- rhombohedral SnZnSe₂ (#160), P = 1 GPa: rVV10 (remark: without LO-TO splitting) maximum zone-center phonon frequency (no LO-TO splitting) 229 1/cm
- orthorhombic MnInNO (#26), in the unit cell of MgInNO: DFT (PBEsol) (remark: without LO-TO splitting) maximum zone-center phonon frequency (no LO-TO splitting) 512 1/cm
- orthorhombic Zr₂Co₂Ag (#71), +1.5% biaxial strain in (001), no Poisson relaxation: EAM (force field) (remark: doubtful: it relaxed to a cell whose proportions differ from the given one's by over 8%; without LO-TO splitting) maximum zone-center phonon frequency (no LO-TO splitting) 285 1/cm
- tetragonal Cr₄Ga (#87): DFT (r2SCAN) (remark: without LO-TO splitting) maximum zone-center phonon frequency (no LO-TO splitting) 344 1/cm
- In6P3AsSb2 (P3m1), -1.5% uniaxial strain along [1-100]: DFT (r2SCAN) (remark: without LO-TO splitting) maximum zone-center phonon frequency (no LO-TO splitting) 320 1/cm
- hexagonal Kr (#194), P = 1 GPa: HSE06+D3 (remark: without LO-TO splitting) maximum zone-center phonon frequency (no LO-TO splitting) 67 1/cm
- orthorhombic Sc₂S₂Se (#71): PET-MAD-S 1.6 (machine-learned potential) (remark: without LO-TO splitting) maximum zone-center phonon frequency (no LO-TO splitting) 320 1/cm
- orthorhombic ordered In₀.₅Ga₀.₅As₀.₂₅P₀.₇₅ (#25): DFT (r2SCAN) (remark: without LO-TO splitting) maximum zone-center phonon frequency (no LO-TO splitting) 354 1/cm